Simulation summary

PBE predicts that Mo1 O9 W2 [P-3m1, #164] (+1.6% strain applied along the [0001] axis) (remark: doubtful: the gap is so narrow that the bands may be inverted) has a hole mass (harmonic mean over directions) of 1.685 m_e. PET-OMat-S (machine-learned potential) gives In2 Mn1 O6 Ti1 [P-6m2, #187] a volume of 12.6 Å³ per atom. vdW-DF-cx gives LuVHg [Fmm2] a largest spin moment on one atom of 2.708 μB. rev-vdW-DF2 gives 4H-ZnS (P63mc starting geometry (form 2)) (remark: doubtful: it includes the strain energy of another functional's geometry) an energy relative to the P63mc (form 1) structure of 0.69 meV/atom.